[r2SCAN] monoclinic Hf3Zr2N5 (space group C2/m, #12): average nearest-neighbor distance at the 6-coordinate Zr site = 2.315 Å
[r2SCAN+rVV10] monoclinic Zr4Se3Te5 (space group Cm, #8): average nearest-neighbor distance at the 6-coordinate Zr site = 2.847 Å
[rev-vdW-DF2] ZrSn2S2Te2Se2 (space group C2/m): average nearest-neighbor distance at the 6-coordinate Zr site = 2.780 Å
[HSE06+D3] monoclinic Zr3PtS2Se6 (space group P2/m, #10): average nearest-neighbor distance at the 6-coordinate Zr site = 2.661 Å
[r2SCAN+D3(BJ)] monoclinic ZrTeS4 (space group P2/m, #10): average nearest-neighbor distance at the 6-coordinate Zr site = 2.578 Å
[r2SCAN] ZrGeSi2O8 (space group Pm): average nearest-neighbor distance at the 6-coordinate Zr site = 2.059 Å
[r2SCAN] monoclinic ZrSnPt2S8 (space group C2/m, #12): average nearest-neighbor distance at the 6-coordinate Zr site = 2.577 Å
[r2SCAN] monoclinic Ti2ZrMoC4 (space group C2/m, #12): average nearest-neighbor distance at the 6-coordinate Zr site = 2.270 Å